Computed values

Calculations on La4ZnIn [P4/mmm] with PBEsol yield a softest optical mode frequency at q = 0 (negative if unstable) of 35.58 cm-1. Calculations on LuScTe₂BrCl [Pmm2, No. 25] (biaxially strained by +3% in the (001) plane) with rVV10 yield a softest optical mode frequency at q = 0 (negative if unstable) of 48.42 cm-1. Calculations on ZnAlAsO [Pca2₁, No. 29] with PBEsol yield a softest optical mode frequency at q = 0 (negative if unstable) of 74.38 cm-1. Calculations on TiMoCu₆ [P4/mmm, No. 123] with PBEsol yield a softest optical mode frequency at q = 0 (negative if unstable) of -78.63 cm-1. Calculations on Ga₂Al₃P₄As [Imm2, No. 44] (under 8 GPa) with r2SCAN yield a softest optical mode frequency at q = 0 (negative if unstable) of 77.78 cm-1. With PET-OMat-S (machine-learned potential), we obtain for Mn₄Al₃Si [P4/mmm, No. 123] a softest optical mode frequency at q = 0 (negative if unstable) of 124.8 cm-1. With r2SCAN, we obtain for FeB-type hafnium monosilicide (under 2.5 GPa) a softest optical mode frequency at q = 0 (negative if unstable) of 114.0 cm-1. Calculations on BaSeSO6 [R3] (+1.6% biaxial strain in the (0001) plane, other dimensions held) with PET-OMAD-S+D3(BJ) (machine-learned potential) yield a softest optical mode frequency at q = 0 (negative if unstable) of 43.50 cm-1. With PET-MAD-S 1.6 (machine-learned potential), we obtain for Hf₂Si₂TeSe [P4mm, No. 99] a softest optical mode frequency at q = 0 (negative if unstable) of 73.90 cm-1. Calculations on AgAsS [Pnma, No. 62] with PBEsol yield a softest optical mode frequency at q = 0 (negative if unstable) of 21.04 cm-1. With PBEsol, we obtain for InAlSb₂ [R3m, No. 160] a softest optical mode frequency at q = 0 (negative if unstable) of 28.98 cm-1. With PBEsol, we obtain for TiNbVBi [I4/mmm, No. 139] (biaxially strained by +0.5% in the (100) plane) a softest optical mode frequency at q = 0 (negative if unstable) of 72.58 cm-1. Calculations on K₂AgNbO₄ [I4̄, No. 82] with MACE-MPA-0 (machine-learned potential) yield a softest optical mode frequency at q = 0 (negative if unstable) of 66.00 cm-1. Calculations on FeAuF₆ [R3̄, No. 148] (biaxially strained by -1.6% in the (101̄0) plane) with r2SCAN yield a softest optical mode frequency at q = 0 (negative if unstable) of 121.9 cm-1. Calculations on CaPbCdO₂Br₂ [Cm, No. 8] with HSE06 yield a softest optical mode frequency at q = 0 (negative if unstable) of 45.12 cm-1. With PBEsol, we obtain for germanium diselenide (GeSe₂) [Fdd2, No. 43] a softest optical mode frequency at q = 0 (negative if unstable) of 15.93 cm-1. Calculations on Cd4HgSeTe4 [I-4] (+1.2% uniaxial strain along [110]) with PET-MAD-S 1.6 (machine-learned potential) yield a softest optical mode frequency at q = 0 (negative if unstable) of 30.49 cm-1. With rVV10, we obtain for ZrV₂S₄Se₂ [P3̄m1, No. 164] (-2.25% (0001) biaxial strain, out-of-plane dimension fixed) a softest optical mode frequency at q = 0 (negative if unstable) of 30.44 cm-1. Calculations on SiPdGe [P6̄2m, No. 189] with MACE-MPA-0 (machine-learned potential) yield a softest optical mode frequency at q = 0 (negative if unstable) of -113.0 cm-1. Calculations on SrAg₂SnGe [Imm2, No. 44] with PET-OMat-S (machine-learned potential) yield a softest optical mode frequency at q = 0 (negative if unstable) of 54.32 cm-1. Calculations on 3R-TaS2 [R3m] (-3% uniaxial strain along [0001]) with rVV10 yield a softest optical mode frequency at q = 0 (negative if unstable) of 218.4 cm-1. With PBEsol, we obtain for SrPtCu [P-6m2] a softest optical mode frequency at q = 0 (negative if unstable) of 104.8 cm-1, a phonon-induced electrical resistivity parallel to the basal plane at 300 K of 5.616 μΩ·cm, a c-axis electron-phonon resistivity at 300 K of 17.50 μΩ·cm, an EPC constant λ of 0.135 and an electronic mean free path at T = 300 K of 22.41 nm. Calculations on wurtzite cadmium telluride [P6₃mc, No. 186] (uniaxial strain ε = +0.5% along [0001]) with r2SCAN yield a softest optical mode frequency at q = 0 (negative if unstable) of 28.65 cm-1. With AM05, we obtain for Ag₂HgBr₂I₂ [P1, No. 1] a softest optical mode frequency at q = 0 (negative if unstable) of 25.49 cm-1. Calculations on B₇N₆Sb [R3m, No. 160] with PBEsol yield a softest optical mode frequency at q = 0 (negative if unstable) of 43.48 cm-1. With PBEsol, we obtain for ScZrRuCu [F-43m] a softest optical mode frequency at q = 0 (negative if unstable) of 121.0 cm-1, an EPC constant λ of 0.437 and an electronic mean free path at T = 300 K of 5.241 nm. With PET-OMat-S (machine-learned potential), we obtain for SrPb₅Se₆ [C2/m, No. 12] a softest optical mode frequency at q = 0 (negative if unstable) of 39.28 cm-1. Calculations on TiPdAl [P6₃/mmc, No. 194] with MACE-MPA-0 (machine-learned potential) yield a softest optical mode frequency at q = 0 (negative if unstable) of 53.73 cm-1. Calculations on NbVAl6 [P4/mmm] with HSE06 yield a softest optical mode frequency at q = 0 (negative if unstable) of 162.2 cm-1. Calculations on TaPd₂Ni [P4/mmm, No. 123] (biaxially strained by -2.4% in the (001) plane) with PET-OMat-S (machine-learned potential) yield a softest optical mode frequency at q = 0 (negative if unstable) of 78.86 cm-1. Calculations on CdGeN2 [R-3m] with PBEsol yield a softest optical mode frequency at q = 0 (negative if unstable) of 78.51 cm-1. With r2SCAN, we obtain for SrCa₂LaNi [P4/mmm, No. 123] a softest optical mode frequency at q = 0 (negative if unstable) of 55.27 cm-1.